DFT results

| crystal | symmetry | system | method | result | experiment |
|---|---|---|---|---|---|
| Nb3Rh | Pm-3n | +0.75% (001) biaxial strain | DFT (r2SCAN) | density 9.194 g/cm³; mean distance to the nearest neighbour 2.655 Å; shortest distance from Nb to its first shell of neighbours 2.562 Å; longest distance from Nb to its first shell of neighbours 3.170 Å; strain normal to the (001) plane -0.444 % | - |
| calcium fluoride (CaF2) | Pnnm | - | DFT (r2SCAN) | density 2.730 g/cm³; mean distance to the nearest neighbour 2.247 Å; lattice constant a 5.162 Å; lattice constant b 5.168 Å; lattice constant c 3.561 Å; shortest distance from Ca to another atom 2.247 Å | CaF2 (Fm-3m): density 3.18 g/cm³ (natural) |
| BaAlF6 | Fm-3m | - | DFT (r2SCAN) | density 2.730 g/cm³; mean distance to the nearest neighbour 1.894 Å; lattice constant a 8.782 Å; mean distance from the Ba site to its 6 nearest neighbours 2.597 Å | - |
| ZnZr2N | R3m | - | DFT (r2SCAN) | density 6.666 g/cm³; mean distance to the nearest neighbour 2.429 Å; lattice constant a 3.268 Å; lattice constant c 21.16 Å; mean distance from the Zn site to its 12 nearest neighbours 3.114 Å | - |
| TiMoSb | I4mm | - | DFT (r2SCAN) | density 8.435 g/cm³; mean distance to the nearest neighbour 2.813 Å; lattice constant a 3.453 Å; lattice constant c 8.770 Å; mean distance from the Mo site to its 10 nearest neighbours 2.854 Å | - |
| Ti2Pd2Ni2InAl | P-4m2 | - | DFT (r2SCAN) | density 8.106 g/cm³; mean distance to the nearest neighbour 2.628 Å; lattice constant a 4.286 Å; lattice constant c 6.333 Å; mean distance from the Ni site to its 13 nearest neighbours 2.797 Å | - |
| Li5H4F | R-3m | - | hybrid DFT (HSE06) | density 1.199 g/cm³; mean distance to the nearest neighbour 1.995 Å; lattice constant a 2.825 Å; lattice constant c 34.70 Å; mean distance from the Li site to its 6 nearest neighbours 2.000 Å | - |
| TaNb3 | P4/nmm | - | DFT (r2SCAN) | density 10.59 g/cm³; mean distance to the nearest neighbour 2.854 Å; lattice constant a 3.302 Å; lattice constant c 13.22 Å; mean distance from the Nb site to its first shell of neighbours 2.948 Å | - |
| Ag4Mg2InGa | P4/mmm | - | DFT (r2SCAN) | density 7.726 g/cm³; mean distance to the nearest neighbour 2.825 Å; lattice constant a 4.586 Å; lattice constant c 6.793 Å; mean distance from the Mg site to its 12 nearest neighbours 2.984 Å | - |
| InPbI2Br | Cm | - | DFT (r2SCAN) | density 5.201 g/cm³; mean distance to the nearest neighbour 3.113 Å; lattice constant a 15.08 Å; lattice constant b 4.637 Å; lattice constant c 12.43 Å; β of the conventional cell 105.5 ° | - |
| La2SSe2 | Immm | - | DFT (r2SCAN) | density 4.597 g/cm³; mean distance to the nearest neighbour 2.968 Å; lattice constant a 4.268 Å; lattice constant b 5.894 Å; lattice constant c 13.44 Å; mean distance from the La site to its 6 nearest neighbours 2.980 Å | - |
| LiBaSb | P-6m2 | - | DFT (PBEsol) | density 4.777 g/cm³; mean distance to the nearest neighbour 3.039 Å; lattice constant a 4.762 Å; lattice constant c 4.709 Å; mean distance from the Sb site to its 3 nearest neighbours 2.749 Å | - |
| aluminum monotelluride (AlTe) | R-3m | - | r2SCAN+D3(BJ) | density 4.096 g/cm³; mean distance to the nearest neighbour 2.608 Å; lattice constant a 4.092 Å; lattice constant c 25.93 Å; shortest distance from Al to another atom 2.541 Å | - |
| CdLuAsS | R3m | - | hybrid DFT (HSE06) | density 5.647 g/cm³; mean distance to the nearest neighbour 2.594 Å; lattice constant a 4.357 Å; lattice constant c 21.16 Å; mean distance from the Lu site to its 4 nearest neighbours 2.670 Å | - |
| BeSiSb2 | I-42d | - | DFT (r2SCAN) | density 4.719 g/cm³; mean distance to the nearest neighbour 2.488 Å; lattice constant a 5.824 Å; lattice constant c 11.65 Å; mean distance from the Sb site to its 4 nearest neighbours 2.524 Å | - |
| MgCd2Se3 | P-3m1 | - | DFT (r2SCAN) | density 6.047 g/cm³; mean distance to the nearest neighbour 2.798 Å; lattice constant a 3.976 Å; lattice constant c 9.748 Å; mean distance from the Se site to its 6 nearest neighbours 2.813 Å | - |
| RhCu2Al | P4mm | - | DFT (r2SCAN) | density 8.507 g/cm³; mean distance to the nearest neighbour 2.479 Å; lattice constant a 3.010 Å; lattice constant c 5.539 Å; mean distance from the Rh site to its 12 nearest neighbours 2.674 Å | - |
| Zn2CoNi | C2/m | - | DFT (r2SCAN) | density 8.668 g/cm³; mean distance to the nearest neighbour 2.498 Å; lattice constant a 8.252 Å; lattice constant b 2.539 Å; lattice constant c 4.590 Å; β of the conventional cell 98.37 ° | - |
| LaCu4Pd | F-43m | - | DFT (r2SCAN) | density 8.992 g/cm³; mean distance to the nearest neighbour 2.657 Å; lattice constant a 7.173 Å; mean distance from the Cu site to its 6 nearest neighbours 2.536 Å | - |
| Cu3GeN | Pm-3m | - | DFT (r2SCAN) | density 7.408 g/cm³; mean distance to the nearest neighbour 2.145 Å; lattice constant a 3.961 Å; mean distance from the Cu site to its 2 nearest neighbours 1.981 Å | - |
| Cu2InAlTe2Se2 | P1 | - | hybrid DFT (HSE06) | density 5.418 g/cm³; mean distance to the nearest neighbour 2.500 Å; lattice constant a 5.942 Å; lattice constant b 5.949 Å; lattice constant c 7.217 Å; mean distance from the Al site to its 4 nearest neighbours 2.525 Å | - |
| L12 TaRh3 | Pm-3m | +2.4% uniaxial strain along [001] | DFT (r2SCAN) | density 13.96 g/cm³; mean distance to the nearest neighbour 2.713 Å; shortest distance from Rh to its first shell of neighbours 2.713 Å; longest distance from Rh to its first shell of neighbours 2.756 Å; mean transverse strain -0.696 % | - |
| Ca2CdCuGa6 | C222 | - | DFT (r2SCAN) | density 5.750 g/cm³; mean distance to the nearest neighbour 2.657 Å; lattice constant a 5.959 Å; lattice constant b 11.00 Å; lattice constant c 5.943 Å; mean distance from Cd to its 4 nearest neighbours 2.711 Å | - |
| Cu2InAlSeS3 | P1 | - | hybrid DFT (HSE06) | density 4.420 g/cm³; mean distance to the nearest neighbour 2.327 Å; lattice constant a 5.519 Å; lattice constant b 5.514 Å; lattice constant c 6.714 Å; mean distance from S to its 4 nearest neighbours 2.358 Å | - |
| MgZn4S5 | R3m | - | DFT (r2SCAN) | density 3.675 g/cm³; mean distance to the nearest neighbour 2.341 Å; lattice constant a 3.846 Å; lattice constant c 47.23 Å; mean distance from the S site to its 4 nearest neighbours 2.357 Å | - |
| MgZn2Te3 | C222_1 | - | DFT (r2SCAN) | density 4.918 g/cm³; mean distance to the nearest neighbour 2.676 Å; lattice constant a 6.250 Å; lattice constant b 18.66 Å; lattice constant c 6.229 Å; mean distance from the Mg site to its 4 nearest neighbours 2.780 Å | - |
| Ba2Sr2Mg4Si3Ge | I4mm | - | DFT (r2SCAN) | density 3.571 g/cm³; mean distance to the nearest neighbour 3.004 Å; lattice constant a 6.505 Å; lattice constant c 15.47 Å; mean distance from Si to its 4 nearest neighbours 2.804 Å; mean distance from Ge to its 4 nearest neighbours 2.839 Å | - |
| MnAu2Ga | Fm-3m | +1.2% uniaxial deformation along [110] | DFT (r2SCAN) | density 13.09 g/cm³; mean distance to the nearest neighbour 2.768 Å; shortest distance from Au to its first shell of neighbours 2.767 Å; longest distance from Au to its first shell of neighbours 2.783 Å; mean transverse strain -0.505 % | - |
| YbRu2Si2 | I4/mmm | - | DFT (r2SCAN) | density 8.664 g/cm³; mean distance to the nearest neighbour 2.522 Å; mean distance from Ru to its 4 nearest neighbours 2.360 Å | - |
| Ag2Al2Se3S | C2 | - | DFT (r2SCAN) | density 4.734 g/cm³; mean distance to the nearest neighbour 2.382 Å; lattice constant a 12.22 Å; lattice constant b 5.978 Å; lattice constant c 5.875 Å; β of the conventional cell 118.3 ° | - |
| ScReNi4 | F-43m | - | DFT (r2SCAN) | density 10.24 g/cm³; mean distance to the nearest neighbour 2.509 Å; lattice constant a 6.712 Å; mean distance from the Re site to its 16 nearest neighbours 2.813 Å | - |
| LiAgIn2Se3Te | P1 | - | DFT (r2SCAN) | density 5.125 g/cm³; mean distance to the nearest neighbour 2.613 Å; lattice constant a 6.138 Å; lattice constant b 6.238 Å; lattice constant c 7.384 Å; mean distance from the In site to its 4 nearest neighbours 2.656 Å | - |